Computed values

With PET-OMAD-S (machine-learned potential), we obtain for monoclinic MgSc2HfN4 (magnesium scandium hafnium nitride) in P2/m (+3% axial strain along [100] at fixed cross-section) a lowest optical phonon frequency at Γ (imaginary shown as negative) of 113.0 cm^-1.

Calculations on tetragonal silicon(IV) selenide in I-42d (+1.2% isotropic strain within the (001) plane) with GLLB-SC yield a theoretical minimum direct energy gap of 4.342 eV.

Calculations on orthorhombic CdSiPAs in I2_12_12_1 with mBEEF yield a theoretical band gap Eg of 1.75 eV.

Calculations on Rb2Ag2SeTe in P-6m2 with GGA-PBEsol yield an incompressibility of 29 GPa.

With MS1, we obtain for RaCaPd2O6 in P3m1 a formation energy of -1.56 eV/atom.

Calculations on rhombohedral Al2NP in R3m ((0001) in-plane biaxial strain of -3.6%, no out-of-plane cell relaxation) with HSE06+D3(BJ) yield a theoretical band gap Eg of 0.00 eV.

With MACE-MPA-0 (machine-learned potential), we obtain for Yb2ScInO in P4/mmm a V/N of 21.1 Å³ per atom.

Calculations on trigonal Rb2KAlF6 (rubidium potassium aluminum fluoride) in P-3m1 with GGA-PBEsol yield a formation energy of -3.13 eV/atom.

With EAM (force field), we obtain for fluorite-type platinum dialuminide a maximum phonon frequency at Γ (simulation cell) of 292.2 cm^-1.

With HSE06+D3, we obtain for monoclinic I2Br in C2 (remark: doubtful: it relaxed to a cell whose proportions differ from the given one's by over 8%) a V/N of 45.4 Å³ per atom.

With r²SCAN, we obtain for monoclinic Si3Se4 in C2/m a lowest optical phonon frequency at Γ (imaginary shown as negative) of 67.62 cm^-1.

With GGA-PBEsol, we obtain for Nb6SnBi in Pm-3 a mass per unit volume of 9.951 g/cm³, a mean nearest-neighbour (NN) spacing of 2.700 Å, a unit cell dimension a of 5.286 Å and an average distance from the Sn site to its 12 nearest neighbors of 2.949 Å.

Calculations on orthorhombic KRbZnSe2 (potassium rubidium zinc selenide) in Ima2 with HSE yield a formation energy of -1.16 eV/atom.

With r²SCAN+D3(BJ), we obtain for Zr3S2Se4 in R3 (-2% uniaxial strain along [0001]) a V/N of 24.2 Å³ per atom.

Calculations on hexagonal Y2Zn2Te (yttrium zinc telluride) in P-6m2 with GGA-PBEsol (remark: doubtful: two programs disagree under PBEsol) yield a c-axis Drude plasma frequency of 2.047 eV.

With HISS+SOC, we obtain for monoclinic Ca2ZnC3N6 in C2/m (at 16 GPa) a V/N of 11.0 Å³ per atom.